Simulation summary

PET-MAD-S 1.6+D3(BJ) (machine-learned potential) gives FrK₄Br₅ (Immm) (+3.6% [010] uniaxial strain) an atomic volume of 39.8 Å3/atom. DFT (r2SCAN) predicts that Al4P3As (I-42m) (+2.4% uniaxial strain along [001]) has a strain averaged over the two transverse directions of -0.756 %. PET-OMat-S (machine-learned potential) gives CaPd₂Sn (R-3m) (+3% [1-100] uniaxial strain) an E_strain of 6.204 meV atom⁻¹ and a σ (uniaxial, tension positive) of 2.938 GPa. r²SCAN+rVV10 predicts that Ti₂As (P4/nmm) has a heat of formation of -0.96 eV per atom. r²SCAN+rVV10 gives Ni₄ZnSb (C2/m) a N(E) within ~0.2 eV of EF of 0.619 states/eV per atom. HSE03 predicts that V₈NiPd₂Pt (C2/m) has an atomic volume of 13.3 Å3/atom. hybrid DFT (HSE06) predicts that BaScAl (I4/mmm) has an atomic volume of 33.0 Å3/atom. rVV10 gives Fe₂Pd₅Pt (I4/mmm) (remark: doubtful: it includes the strain energy of another functional's geometry) a heat of formation of -0.07 eV per atom. DD-r²SCANH gives Cd₂Zn₃O₅ (Imm2) a computed minimum direct band gap of 1.866 eV. When Cd0.4Zn0.6O (alloy, wurtzite, P63mc) is measured, the optical gap is 2.95 eV (direct, electrodeposited polycrystalline film, optical transmission). PBEsol+SOC predicts that AgSc4Zr (P4/mmm) (on the lattice of MgSc4Zr) has a N(E) within ~0.2 eV of EF of 1.597 states/eV per atom. DFT (LDA) gives Ag2Ga2S3Te (C2) (-1.5% biaxial strain in the (001) plane) an E_strain of 2.412 meV atom⁻¹ and a ⟨σ∥⟩ (tension positive) of -1.132 GPa. DFT-PBEsol gives VCrNi8 (P4/m) (+2.4% biaxial strain in the (001) plane) a N(E) within ~0.2 eV of EF of 1.306 states/eV per atom, an E_strain of 9.573 meV atom⁻¹ and a ⟨σ∥⟩ (tension positive) of 5.726 GPa. DFT (r2SCAN) predicts that SrCuIn₂Ge (I4mm) has a phonon-limited basal-plane resistivity at 300 K of 10.34 μΩ-cm, a ρc (phonon-limited, 300 K) of 37.60 μΩ-cm, an electron-phonon coupling constant λ of 0.274 and an average distance an electron travels between collisions at 300 K of 16.85 nm. MACE-MPA-0 (machine-learned potential) predicts that ZnCdO₄ (P2₁/c) has a K0 of 126 GPa. MACE-MPA-0+D3(BJ) (machine-learned potential) gives LuHfTaO₆ (P4₂nm) a G_Hill of 90.07 GPa, a Young's modulus (Voigt–Reuss–Hill average) of 235.8 GPa, an elastic tensor component C11 of 259.8 GPa, an elastic tensor component C12 of 190.4 GPa, an elastic tensor component C13 of 137.3 GPa and an elastic tensor component C33 of 418.4 GPa. HISS+SOC predicts that BaIrRhO6 (P312) (-0.5% uniaxial strain along [0001]) (remark: doubtful) has a computed minimum direct band gap of 0.482 eV. MGGAC predicts that InGa2Al2As5 (I-4m2) (+3% uniaxial strain along [110]) has a computed minimum direct band gap of 1.737 eV. BLYP predicts that AgPN₂ (I-42d) (16 GPa) has an atomic volume of 10.7 Å3/atom. r²SCAN+rVV10 gives Cu2AlSi (Fm-3m) an atomic volume of 12.9 Å3/atom. HSE12 gives Mn₂PtGe (P4/mmm) a polycrystalline transverse sound velocity of 2.149 km s⁻¹ and a Debye temperature from elastic wave velocities of 285.9 K. DFT (r2SCAN) predicts that KZrF₅ (Immm) (biaxial ε∥ = -0.5%, (001) plane) has an E_strain of 0.355 meV atom⁻¹ and a ⟨σ∥⟩ (tension positive) of -0.571 GPa. hybrid DFT (HSE06) gives ZrNbW₂Ge₂ (P4mm) (at the lattice parameters of ZrNbV₂Ge₂) a computed bandgap of 0.00 eV. HSE06+BSE gives AlB₂N₃ (I-4m2) (ε_biax = +1% in the (001) plane, all other strains zero) an exciton binding energy (lowest direct state) of 0.333 eV and a n_BSE(589 nm) of 2.188. DFT-PBEsol gives LiAgGa₂S₄ (I-42m) (biaxial ε∥ = +1.2%, (001) plane) an atomic volume of 20.3 Å3/atom.